Simulation summary

crystal; space group; system; theory; remark; formation energy [eV]
Gd₂Si₂O₇; P2₁/c, No. 14; neutral vacant oxygen site (site 4 of 4), 44-atom supercell, referenced to the pure elements; SOGGA; doubtful: it includes the strain energy of another functional's geometry; 5.88
SnCu₂S₂Se; Cm, No. 8; neutral tin on the selenium site, 36-atom supercell, referenced to the pure elements; DFT-PBEsol; -; 0.81
Co₂NiTe₄; I4₁/amd, No. 141; neutral nickel interstitial, 28-atom supercell, referenced to the pure elements; r2SCAN+rVV10; doubtful: it includes the strain energy of another functional's geometry; 0.36
In3AlN3As; Pm; neutral In vacancy (site 3 of 3), 32-atom cell, from the pure elements; r2SCAN+rVV10; -; 1.75
V₅P₃N; P6₃/mcm, No. 193; neutral vacant vanadium site (8-fold site), 36-atom supercell, referenced to the pure elements; DFT-r2SCAN; -; 0.57
In₃Cu₈Hf; P3m1, No. 156; neutral hafnium on the copper site (site 4 of 4), 36-atom supercell, referenced to the pure elements; r2SCAN+SOC; doubtful: it includes the strain energy of another functional's geometry; 1.25
HfIr6Si4; P-6m2; neutral Si vacancy (6-fold site), 33-atom cell, from the pure elements; DFT-HSE06; doubtful: it includes the strain energy of another functional's geometry; 3.50
Cd2Zn3S2Se3; Cm; neutral S-on-Se antisite (next to 4 Zn), 30-atom cell, from the pure elements; DFT-HSE06; doubtful: it includes the strain energy of another functional's geometry; -0.13
Ta2Nb2VN5; P-6m2; neutral V-on-Ta antisite, 40-atom cell, from the pure elements; PET-OMAD-S (machine-learned potential); -; 0.13
AlPtCoTi; R3m, No. 160; neutral vacant titanium site, 32-atom supercell, referenced to the pure elements; DFT-HSE06; doubtful: it includes the strain energy of another functional's geometry; 4.33
ordered Hf₂In₀.₅Ga₀.₅; P4/mcc, No. 124; neutral indium on the gallium site, 24-atom supercell, referenced to the pure elements; r2SCAN+rVV10; doubtful: it includes the strain energy of another functional's geometry; 1.10
AgYBaS₂Se; Cmcm, No. 63; neutral vacant barium site, 36-atom supercell, referenced to the pure elements; DFT-HSE06; doubtful: it includes the strain energy of another functional's geometry; 7.01
ZnCu₂CaBa₂O₆; P4/mmm, No. 123; neutral vacant oxygen site (5-fold site), 48-atom supercell, referenced to the pure elements; MACE-MPA-0 (machine-learned potential); -; 3.69
BiAlSr₂O₆; P2₁/c, No. 14; neutral vacant oxygen site (site 3 of 3), 40-atom supercell, referenced to the pure elements; DFT-r2SCAN; -; 2.12
Cu₇Ni₂; P3̄1m, No. 162; neutral vacant copper site (next to 10 Cu and 2 Ni), 27-atom supercell, Ni-rich conditions; DFT-HSE06; doubtful: it includes the strain energy of another functional's geometry; 1.13
FeMnTi₂; Fm3̄m, No. 225; neutral iron on the manganese site, 32-atom supercell, referenced to the pure elements; r2SCAN+rVV10; -; -0.23
GaB₂As₂Sb; Cm, No. 8; neutral vacant arsenic site, 30-atom supercell, referenced to the pure elements; PET-MAD-S 1.6 (machine-learned potential); doubtful: a label or description may not fit the structure that was computed; 0.97
ordered GaP₀.₂₅As₀.₇₅; P3m1, No. 156; neutral phosphorus on the arsenic site (site 2 of 6), 48-atom supercell, referenced to the pure elements; DFT-PBEsol; -; -0.18
Ir₄Ta₃ZrSi₄; Pm, No. 6; neutral vacant tantalum site (next to 6 Ir, 5 Si, 2 Ta and 2 Zr), 24-atom supercell, referenced to the pure elements; DFT-PBEsol; -; 3.17
AgPd₄Sr; F4̄3m, No. 216; neutral vacant strontium site, 24-atom supercell, referenced to the pure elements; DFT-PBEsol; doubtful; 4.28
ZnCu₄Ca₂Ge₃; P4̄m2, No. 115; neutral zinc on the copper site (site 2 of 3), 30-atom supercell, referenced to the pure elements; MS-B86bl; doubtful: it includes the strain energy of another functional's geometry; 0.01
V₂MgP₂O₁₀; C2/m, No. 12; neutral vacant oxygen site (site 1 of 4), 30-atom supercell, referenced to the pure elements; vdW-DF-cx; doubtful: it includes the strain energy of another functional's geometry; 4.73
SrAgVTe3; P21/m; neutral V-on-Te antisite (next to 1 Ag and 2 V), 24-atom cell, from the pure elements; DFT-PBEsol; -; 3.56
PtNi; P2/m, No. 10; neutral vacant platinum site (site 2 of 3), 36-atom supercell, Ni-rich conditions; DFT-r2SCAN; -; 1.72
Ni₃ZrGe₂; P6₃/mmc, No. 194; neutral zirconium on the nickel site (7-fold site), 36-atom supercell, referenced to the pure elements; r2SCAN+rVV10; -; 1.43
TaMoS3Se; P3m1; neutral Mo-on-S antisite (site 3 of 6), 36-atom cell, from the pure elements; DFT-HSE06; doubtful: it includes the strain energy of another functional's geometry; 3.91
BiPdBaSb; P2₁/m, No. 11; neutral vacant palladium site, 32-atom supercell, referenced to the pure elements; MACE-MPA-0 (machine-learned potential); -; 0.97
GaIn₃Sc₂N₆; Pm, No. 6; neutral vacant scandium site (site 1 of 2), 24-atom supercell, referenced to the pure elements; DFT-PBEsol; doubtful; 9.16
Sn₅Ge₃Si₄; P3m1, No. 156; neutral vacant tin site (site 5 of 5), 36-atom supercell, referenced to the pure elements; vdW-DF2; doubtful: it includes the strain energy of another functional's geometry; -1.89
K₃TeH; Pm3̄m, No. 221; neutral vacant potassium site, 40-atom supercell, referenced to the pure elements; SCAN+rVV10; doubtful: it includes the strain energy of another functional's geometry; 2.79
SnGa₂ZnN₄; I4̄, No. 82; neutral oxygen at an interstitial site, 40-atom supercell, referenced to the pure elements; DFT-r2SCAN; -; 1.42
Na₂SO₃; P3̄, No. 147; neutral vacant sulfur site, 36-atom supercell, referenced to the pure elements; DFT-r2SCAN; -; 9.86